Simulation summary

When dissociation of adsorbed HCl into Cl* and H* on Mo(110) at a Cl precoverage of 5.3 nm⁻² (1.12 nm² of surface per periodic cell) is calculated with r2SCAN+rVV10//rev-vdW-DF2 (remark: the same calculation in rev-vdW-DF2 missed its lab check on clean surfaces' barriers; an adsorbed state may be short-lived; the saddle is mainly another motion than the bond's breaking), the activation barrier from the adsorbed reactant is 0.18 eV.
When Ca-doped BaZrO$_3$ perovskite (4 Ca replacing Ba per 8 f.u.) (single SQS, zero stress, space group Pm, pseudocubic axes a ≤ b ≤ c) is calculated with GGA-PBEsol (remark: the same calculation in r2SCAN+rVV10 missed its lab check; the perovskite cell's tilts and polarity may come from its cation order; the cell is polar, so this may be a frozen ferroelectric's response), the soft-mode frequency along a is 66 cm-1, the soft-mode frequency along b is 75 cm-1, the soft-mode frequency along c is 155 cm-1, the soft-mode share of the ionic permittivity along a is 0.14, the soft-mode share of the ionic permittivity along b is 0.27 and the soft-mode share of the ionic permittivity along c is 0.18.
We ran HISS on a single O$_2$ molecule in an interstitial position in amorphous 1:3 In-Zn oxide (site bordering a void, geometry at charge 0: spin-triplet O$_2$, one O without metal bonds, the other with d(O–Zn) = 2.47 Å) (remark: a learned potential made the glass; not checked against measurements, and a related check on crystals missed; one site in one model; includes a lasting rearrangement of the glass) and found that its effective correlation energy U is 0.31 eV.
We ran r2SCAN meta-GGA on Al-Ti divacancy in Al3Ti [I4/mmm] (D022 structure) (remark: this method missed its lab check on diffusion in compounds; uses lower magnetic states in which it wasn't relaxed) and found that its effective formation energy (stoichiometric crystal at 300 °C) is 3.45 eV.
We ran ωB97M-V//PBE0-D3(BJ) on the gas-phase reaction SiF3(NHiPr) → SiF3(NH2) + propene (remark: not checked against measurements) and found that its activation enthalpy at 298 K (one step) is 295.6 kJ/mol, its Gibbs energy of activation at 298 K and 1 bar (one step) is 297 kJ/mol, its Gibbs energy of activation at 500 K and 1 bar (one step) is 297 kJ/mol and its Gibbs energy of activation at 700 K and 1 bar (one step) is 297 kJ/mol.
We ran r2SCAN ΔSCF on r2SCAN+rVV10 geometries on an N atom (in C6H16MoN3; bonded to H and Mo; accepting an H bond from O) of the adsorbed product of the step O-Mo(NtBu)2(NMe2)* → O-Mo(NtBu)(NMe2)(NH)* + Me2C=CH2 (earlier: Mo(NtBu)2(NMe2)2 binds at O-H and loses NMe2 as HNMe2) on α-cristobalite SiO$_2$(101) surface with 4.9 single silanol groups per nm² (surface coverage 0.61 nm⁻²) (remark: not checked against measurements; the product may have lower forms) and found that its core-level N 1s binding-energy shift (relative to N bonded to C and Mo in gaseous Mo(NtBu)2(NMe2)2) is 0.79 eV, its initial-state part of the N 1s shift (relative to N bonded to C and Mo in gaseous Mo(NtBu)2(NMe2)2) is 1.01 eV and its final-state (screening) part of the N 1s shift (relative to N bonded to C and Mo in gaseous Mo(NtBu)2(NMe2)2) is -0.22 eV.
When a C atom (bonded to 3 H and C; C-C 1.53 Å; the 2nd highest in binding energy of 3 such; one of 3 alike) of gaseous N,N'-di-tert-butylacetamidine (HtBu-amd) (isolated molecule) is calculated with RPBE ΔSCF on r2SCAN+rVV10 geometries, the core-level C 1s binding energy (from the vacuum level, calibrated to one measured line) is 289.86 eV and the core-level C 1s binding-energy shift (relative to C bonded to 4 H in gaseous CH4) is -0.98 eV.
When gaseous Pt(cyclo[CH2CH2CHCHCH2CHCHCH])(CH3)2 is calculated with ωB97M-V//ωB97X-D3(BJ), the ground-state spin multiplicity is 2.
We ran r2SCAN+rVV10 on wurtzite AlN co-doped with Mg (8.33% of cation sites) and Hf (8.33% of cation sites) ((0001) film, biaxial strain ε = -3%, one quasi-random cation arrangement in an Al$_{40}$Mg$_4$Hf$_4$N$_{48}$ cell) and found that its mean Bader charge of Al is 2.50 e, its mean Bader charge of Mg is 1.69 e, its mean Bader charge of Hf is 2.30 e and its mean Bader charge of N is -2.42 e.
When an extra O atom on the surface of free-standing pentagonal monolayer PdS$_2$ is calculated with rev-vdW-DF2 (remark: not checked against measurements), the binding energy of the free neutral atom to the sheet (positive if bound) is 4.15 eV.
When the gas-phase dissociative ionization e⁻ + HfCl3(acac) → HfCl3⁺ + acac + 2 e⁻ (acac: acetylacetonato) is calculated with ωB97M-V//ωB97X-D3(BJ) (remark: not checked against measurements), the thermochemical threshold energy at 0 K is 13.37 eV.
We ran DFT-LDA on wurtzite GaN co-doped with Mg (25% of cation sites) and Zr (25% of cation sites) (zero stress, single Ga$_{24}$Mg$_{12}$Zr$_{12}$N$_{48}$ SQS, homogeneous polarization switching via the nonpolar h-BN-like phase) (remark: the same calculation in r2SCAN+rVV10 missed its lab check; real films switch at far lower fields) and found that its intrinsic coercive field from the path's steepest slope (forward) is 10.7 MV/cm and its intrinsic coercive field from the path's steepest slope (backward) is 11.7 MV/cm.
We ran binary-encounter-Bethe (BEB) theory on Hartree-Fock orbitals with an ωB97M-V threshold on gaseous IrH(PF3)3 (name: hydridotris(trifluorophosphine)iridium) (remark: not checked against measurements; Hartree-Fock's electronic state may differ from DFT's) and found that its electron-impact ionization rate coefficient (Maxwellian electrons, kT = 2 eV) is 3.3e-16 m³/s, its electron-impact ionization rate coefficient (Maxwellian electrons, kT = 3 eV) is 2.5e-15 m³/s, its electron-impact ionization rate coefficient (Maxwellian electrons, kT = 5 eV) is 1.7e-14 m³/s and its electron-impact ionization rate coefficient (Maxwellian electrons, kT = 10 eV) is 1e-13 m³/s.
When the gas-phase reaction AlH2(CH3CH(CH3)O) → AlH2(CH3CHO) + CH3 is calculated with ωB97M(2)//PBE0-D3(BJ) (remark: not checked against measurements), the reaction enthalpy at 298 K is 366.2 kJ/mol.
When α-Ta$_2$C (at the r2SCAN equilibrium geometry) is calculated with GGA-PBEsol, the product ρλ of resistivity and mean free path (constant mean free path, along a) is 24.6 ×10⁻¹⁶ Ω m², the product ρλ of resistivity and mean free path (constant mean free path, along c) is 20.8 ×10⁻¹⁶ Ω m² and the product ρλ of resistivity and mean free path (constant mean free path, from the conductivity's mean over directions) is 23.2 ×10⁻¹⁶ Ω m².
When aqueous-phase scission of the silicon–oxygen bond in Si(OH)F$_2$-OSiH$_3$ (a molecular model for SiO$_2$) by H$_3$PO$_4$ (3 additional explicit water molecules, 1 M etchant, associative mechanism) is calculated with ωB97M-V/C-PCM//B3LYP-D4 (remark: this method missed its lab check), the Gibbs energy barrier at 25 °C (largest rise from the reactants or any minimum reached first) is 54.3 kJ/mol and the log10 of the Eyring rate per bond in s⁻¹ (25 °C, 1 mol/L of etchant) is 3.3.
When Y2Rh3Ge [R-3m] is calculated with TASK (remark: not checked against measurements), the Fermi surface area summed over both spins is 22.3 Å⁻², the mean Fermi velocity is 5.60 ×10⁵ m/s and the density of states at the Fermi level is 0.479 states/(eV atom).
When Si(OEt)4 adsorbed on bare amorphous InGaZnO4 (molecular adsorbate, areal density 0.86 nm⁻²) is calculated with HSE06-D3//r2SCAN+rVV10 (remark: not checked against measurements; one small patch, and a learned potential made the glass; at best metastable, as a reacted form is lower in r2SCAN+rVV10), the adsorption energy (negative if bound) is -2.45 eV.
We ran LC-ωPBE-D3(BJ)/SMD//B3LYP-D4 with no outer waters and a literature proton hydration energy on the ionization of C$_4$H$_3$O$_4$⁻ to its conjugate base C$_4$H$_2$O$_4$²⁻ and H⁺ in aqueous solution (ligand, in any protonation state: maleate) (remark: the same calculation in ωB97M-V/SMD missed its lab check; the method's mean absolute error on like measurements is 3.8 log units) and found that its pKa at 25 °C is 9.0.
When the reaction chain-C6* → CCCCC* + C* on Ru/Si-terminated CsCl-type RuSi(110) (chain-C6: a chain of bare carbon atoms) is calculated with rev-vdW-DF2 (remark: the surface itself rearranges; a much lower path may exist), the C-C distance in the transition state (breaking bond) is 2.16 Å, the magnitude of the transition state's imaginary frequency (rigid slab) is 280 cm-1, the net Bader charge on the adsorbate in the transition state is -2.95 e and the zero-point correction to the forward barrier is -0.06 eV.
When gaseous IrMeCl3 (name: trichloro(methyl)iridium) is calculated with CCSD(T)//ωB97X-D3(BJ) (remark: not checked against measurements; a ground state's spin is unsure), the adiabatic electron affinity is 3.44 eV and the anion vertical detachment energy is 3.63 eV.
When the removal of one surface atom as SiH(g) on Si(111) bearing one H per top Si atom, following adsorption of 1.7 H per nm² (simulation cell with a 1.15 nm² cross-section parallel to the surface) is calculated with RPBE//r2SCAN+rVV10 (remark: not checked against measurements; a rebuilt layer, which a real surface needn't reach; an upper bound), the removal energy (at the easiest site found, with any ligands taken from the surface) is 6.11 eV.
When C at an interstitial site in beta-Si$_3$N$_4$ (charge -2, on the N site with 3 Si at 1.73 to 1.74 Å, atom: N with 1 C at 1.50 Å and 3 Si at 1.76 to 2.05 Å, part of the defect) is calculated with r2SCAN ΔSCF (remark: such values missed their lab check), the core-level N 1s binding-energy shift (relative to the mean over N's sites in the perfect crystal) is -2.34 eV, the initial-state part of the N 1s shift (relative to the mean over N's sites in the perfect crystal) is -2.00 eV and the final-state (screening) part of the N 1s shift (relative to the mean over N's sites in the perfect crystal) is -0.34 eV.
We ran r2SCAN ΔSCF on r2SCAN+rVV10 geometries on an N atom (bonded to H and 2 Si, and to Zr of the surface; donating an H bond to O) of intact adsorbed SiMe3(NHSiMe3) on clean m-ZrO$_2$(-111) (surface coverage 0.75 nm⁻²) (remark: not checked against measurements; at best metastable, as a reacted form is lower) and found that its core-level N 1s binding-energy shift (relative to N bonded to H and 2 Si in gaseous SiMe3(NHSiMe3)) is 0.17 eV, its initial-state part of the N 1s shift (relative to N bonded to H and 2 Si in gaseous SiMe3(NHSiMe3)) is 1.52 eV and its final-state (screening) part of the N 1s shift (relative to N bonded to H and 2 Si in gaseous SiMe3(NHSiMe3)) is -1.35 eV.